Simulation summary

Ti substituted for one Si atom 0.3 Å below the Si-terminated C49-TiSi2(021) surface, axes a < c < b by RPBE on rescaled rev-vdW-DF2 geometries (remark: the same calculation in rev-vdW-DF2 missed its lab check on pure metals; the real surface would probably be partly covered by its own adatoms) => ΔE_sub (Ti from Ti(s), Si to Si(s)) 0.67 eV, energy of segregation from the corresponding site 5.1 Å deep to this site (negative if favorable) -0.53 eV
Sc substituting for one Zr atom at a depth of 1.1 Å in Si-terminated ZrSi2(021), axes c < a < b by r2SCAN+rVV10 on rescaled rev-vdW-DF2 geometries (remark: the same calculation in rev-vdW-DF2 missed its lab check on pure metals) => ΔE_sub (Sc from Sc(s), Zr to Zr(s)) 0.19 eV, energy of segregation from the corresponding site 4.6 Å deep to this site (negative if favorable) -0.22 eV
Rh in place of one Ta atom 3.3 Å below the Si-terminated TaSi2(10-12) surface by BEEF-vdW on rescaled rev-vdW-DF2 geometries (remark: the same calculation in rev-vdW-DF2 missed its lab check on pure metals) => ΔE_sub (Rh from Rh(s), Ta to Ta(s)) 0.53 eV, energy of segregation from the corresponding site 4.2 Å deep to this site (negative if favorable) -0.38 eV
Sc in place of one Ru atom 4.2 Å below the Al/Ru-terminated RuAl(110) surface by RPBE on rescaled rev-vdW-DF2 geometries (remark: the same calculation in rev-vdW-DF2 missed its lab check on pure metals) => ΔE_sub (Sc from Sc(s), Ru to Ru(s)) 0.37 eV
Sn in place of one Mo atom 2.4 Å below the Si-terminated hexagonal MoSi2(10-11) surface by rev-vdW-DF2 (remark: this method missed its lab check on pure metals; metastable, as a structure with a displaced host atom lies over 1 eV lower) => substitution energy referenced to solid α-Sn and solid Mo 4.45 eV, energy of segregation from the corresponding site 4.6 Å deep to this site (negative if favorable) -0.69 eV
Ge in place of one Si atom in the top plane of the Si/Ti-terminated TiSi(210) surface, axes b < c < a by r2SCAN+rVV10 on rescaled rev-vdW-DF2 geometries (remark: the same calculation in rev-vdW-DF2 missed its lab check on pure metals) => ΔE_sub (Ge from Ge(s), Si to Si(s)) -0.19 eV, energy of segregation from the corresponding site 5.0 Å deep to this site (negative if favorable) -0.54 eV
substitutional Mo at a top-layer Co site of the Co/Si-terminated CoSi2(110) surface by RPBE on rescaled rev-vdW-DF2 geometries (remark: the same calculation in rev-vdW-DF2 missed its lab check on pure metals) => substitution energy of Mo for Co relative to solid Mo and ferromagnetic bulk Co 1.22 eV
Pd substituting for one Rh atom in the first layer of the Rh(100) surface by RPBE on rescaled rev-vdW-DF2 geometries (remark: the same calculation in rev-vdW-DF2 missed its lab check on pure metals) => ΔE_sub (Pd from Pd(s), Rh to Rh(s)) -0.29 eV, energy of segregation from the corresponding site 3.7 Å deep to this site (negative if favorable) -0.57 eV
Ti in place of one Ta atom 0.9 Å below the N-terminated ε-TaN(10-11) surface by RPBE on rescaled rev-vdW-DF2 geometries (remark: the same calculation in rev-vdW-DF2 missed its lab check on pure metals) => ΔE_sub (Ti from Ti(s), Ta to Ta(s)) -0.76 eV, energy of segregation from the corresponding site 3.3 Å deep to this site (negative if favorable) -0.05 eV
Al-terminated NiAl(100) slab with Ag substituted at one Al site 2.9 Å below the surface by BEEF-vdW on rescaled rev-vdW-DF2 geometries (remark: the same calculation in rev-vdW-DF2 missed its lab check on pure metals; the clean slab may be magnetic) => ΔE_sub (Ag from Ag(s), Al to Al(s)) 1.44 eV
Ta-doped ferromagnetic Ni(100) (one Ni site substituted, 5.2 Å below the surface) by BEEF-vdW on rescaled rev-vdW-DF2 geometries (remark: the same calculation in rev-vdW-DF2 missed its lab check on pure metals) => substitution energy of Ta for Ni relative to solid Ta and ferromagnetic bulk Ni -0.90 eV
gallium in place of an tantalum atom in amorphous Ta40W35Si25, mean over sites by DFT (r2SCAN) (remark: not checked against measurements; a learned potential made the glass; only 2 sites gave a value) => substitutional energy with respect to bulk gallium and bulk tantalum 0.99 eV
S in place of one Si atom 5.1 Å below the Si/Ti-terminated Ti5Si3(0001) surface by RPBE on rescaled rev-vdW-DF2 geometries (remark: the same calculation in rev-vdW-DF2 missed its lab check on pure metals; not fully relaxed) => formation energy of substitutional S on the Si site relative to H2S(g) − H2(g) and Si(s) -0.08 eV
Zn on Nb's site in amorphous Ni60Nb40, mean over sites by PBEsol on r2SCAN geometries (remark: not checked against measurements; a learned potential made the glass; only 2 sites gave a value) => substitutional energy with respect to bulk zinc and bulk niobium 0.25 eV
TiN(100) with one Ti at 2.2 Å depth replaced by Ag by BEEF-vdW on rescaled rev-vdW-DF2 geometries (remark: the same calculation in rev-vdW-DF2 missed its lab check on pure metals; run without spin, though it may be magnetic) => ΔE_sub (Ag from Ag(s), Ti to Ti(s)) 6.30 eV, energy of segregation from the corresponding site 4.2 Å deep to this site (negative if favorable) -0.36 eV
Au on Ni's site in amorphous Ni55W45, mean over sites by RPBE on r2SCAN geometries (remark: not checked against measurements; a learned potential made the glass) => substitutional energy with respect to bulk gold and bulk nickel 1.12 eV
Nb-doped Ru(10-10) (one substitutional dopant, site 3.0 Å below the surface) by r2SCAN+rVV10 on rescaled rev-vdW-DF2 geometries (remark: the same calculation in rev-vdW-DF2 missed its lab check on pure metals) => ΔE_sub (Nb from Nb(s), Ru to Ru(s)) -0.92 eV, energy of segregation from the corresponding site 4.6 Å deep to this site (negative if favorable) -0.28 eV